Computed values

tetragonal Ti4PdAu [P4/mmm, no. 123]; DFT-PBEsol; bulk modulus: 151 GPa
monoclinic RhSbO4(010) surface [P21/c, no. 14], 6.9 Å slab; DFT-HSE06; calculated smallest direct gap: 2.235 eV